With r²SCAN, we obtain for the (1 0 -2) surface plane of monoclinic ZnNaGe (space group P21/c) a surface energy per unit area of 0.58 J/m^2.

With r2SCAN+rVV10, we obtain for orthorhombic HfLa2Se5 (space group Pnma) a magnetization M of 0.00 Bohr magnetons per atom.

Calculations on Ag2HgSnTeSe3 (space group Cm) with HSE06+D3 yield a calculated VBM–CBM gap of 0.36 eV.

With r2SCAN+rVV10, we obtain for the (10-12) surface plane of trigonal La2BaTe3 (space group P-3m1) a surface energy per unit area of 0.52 J/m^2.